DFT results

W_Hf near the a-HfO<sub>2</sub>/monolayer WS<sub>2</sub> interface, interface 1, depth 2.2 Å into a-HfO<sub>2</sub>, 7 oxygen neighbors | HISS (remark: one site in one model; one charge is only metastable; the defect moves or rebonds away from this site; the same calculation in HSE06 missed its lab check) | (-1/-2) charge transition level above the VBM of monolayer WS<sub>2</sub>: 3.07 eV